DFT results

formula & system & theory & remark & free-surface segregation energy (substitutional, bulk CoSi2 reference, solute on the CoSi2 fracture face, negative = binding) [eV] \\
\hline
B substituting for Si at the coincidence CoSi2–Ta interface (Si-terminated CoSi2(111), bcc Ta(110)) & areal solute density 1/1.22 nm⁻², commensurate 5:8 surface cells, θ = 24.7°, ε(Ta) = 0.5%, -1.5% & DFT (r2SCAN) & not checked against measurements; an idealized interface, with no sites tried inside the Ta; the conductor would break within itself first & -0.82 \\